Calculated properties

[r²SCAN+rVV10//rev-vdW-DF2] reaction Ir(hfac)(CO)2* + O* → Ir(hfac)(CO)* + CO2* on Ir(211), hfac: hexafluoroacetylacetonate (remark: the same calculation in rev-vdW-DF2 missed its lab check; only an estimate, as no saddle converged): activation barrier from the separately adsorbed reactants = 1.93 eV
[r²SCAN+rVV10] short-circuited LaNiO3/PbZr0.5Ti0.5O3/LaNiO3 (001) capacitor with a tetragonal P4mm film and LaO-terminated electrodes, 17 cation planes thick, ending in (Zr,Ti)O2, ordered alloy, cubic perovskite LaNiO3 strained to fit the film, abrupt single-domain model, at the interface that the polarization points toward (remark: not checked against measurements; the electrode is strained by up to 5.1%): areal density of contacts from the film's Ti to the electrode's O = 3.1 per nm², shortest length of contacts from the film's Ti to the electrode's O = 1.78 Å, mean length of contacts from the film's Ti to the electrode's O = 1.78 Å, areal density of contacts from the film's Zr to the electrode's O = 3.1 per nm², shortest length of contacts from the film's Zr to the electrode's O = 1.97 Å, mean length of contacts from the film's Zr to the electrode's O = 1.97 Å
[r²SCAN-D4//ωB97X-D3(BJ)] reactant complex of the gas-phase ligand exchange Pt(CH3)2(cod) + AlH(CH3)2 → PtH(CH3)(cod) + Al(CH3)3, singlet; cod: 1,5-cyclooctadiene (remark: not checked against measurements): enthalpy at 298 K relative to the separated reactants = -53.5 kJ/mol
[r2SCAN meta-GGA] rhodium aluminide (space group Pm-3m, No. 221), Pt diffusion via vacancies, occupying the Rh lattice site, associated with a missing Rh atom: Bader charge of Pt (at the transition state) = -2.56 e, magnetic moment of Pt (at the transition state) = 0 μB, relaxation volume (at the transition state) = 4.5 Å³, shortest Pt-Al distance (at the transition state) = 2.57 Å, shortest Pt-Rh distance (at the transition state) = 2.95 Å
[r2SCAN meta-GGA] amorphous In-Ga-O with In:Ga = 3:1, O atom (bonded to 3 In; to 4 In without the defect; 2.14 Å from the defect) at interstitial H (charge -1; as a hydroxyl; nearest metals In at 2.5 Å, In at 2.5 Å, In at 2.8 Å, In at 3.0 Å and In at 3.3 Å) (remark: such values missed their lab check; a learned potential made the glass; it may ionize in a larger cell; metals trap two of the electrons, and in HSE06 such forms are almost never as stable as charge +1; includes a lasting rearrangement of the glass): quadrupole coupling C_Q of ¹⁷O = 3.98 MHz, field-gradient asymmetry η = 0.70
[transition-state theory on RPBE//r²SCAN+rVV10] Si(001)-2×1 surface with a single subsurface Ge atom beneath the reactive site, otherwise clean, reaction SiH2Cl* → SiHCl* + H* (decomposition of an adsorbed fragment; the group's H moves to a surface Si atom that is three or more bonds from its site, and its Si atom bonds to a surface Si atom that is two bonds from its site) at the two atoms of one dimer (Si-SiH2Cl and Si-Cl), in-plane supercell area 2.36 nm² (remark: r2SCAN+rVV10 missed its lab check on barriers; a bare dimer is flat rather than buckled in some state; a spin crossing wasn't calculated; the reference surface relaxed to a lower form): log10 of the rate constant of crossing the barrier in s⁻¹ (400 °C) = 5.4, log10 of the rate constant of crossing the barrier in s⁻¹ (600 °C) = 7.1, log10 of the rate constant of crossing the barrier in s⁻¹ (800 °C) = 8.2, log10 of the rate constant of crossing the barrier in s⁻¹ (1000 °C) = 8.9
[LC-ωPBE-D3(BJ)/SMD//B3LYP-D4] the aqueous cleavage of the Ge-N bond of GeF3-NH2 (a cluster model of the oxidised surface of a nitride of Ge) by HF with H3O⁺, 3 further explicit waters, etchant at 1 mol/L, its parts already together, associative path (remark: this method missed its lab check): Gibbs energy barrier at 25 °C (largest rise from the reactants or any minimum reached first) = 101.9 kJ/mol, log10 of the Eyring rate per bond in s⁻¹ (25 °C, 1 mol/L of preassociated etchant) = -5.1
[HSE06 hybrid DFT] 3C-SiC (space group F-43m), Sc on Si's site, 3C polytype, charge 0, spin 1/2, about C3v symmetry, nucleus: Si with 4 C at 1.87 to 1.88 Å, 1.87 Å from the atom with the most spin, mean of 3 alike: net spin on the atom (in its Voronoi cell) = 0.002 electrons, net s spin on the atom (in its PAW sphere) = -0.003 electrons, net p spin on the atom (in its PAW sphere) = -0.006 electrons, net d spin on the atom (in its PAW sphere) = 0.009 electrons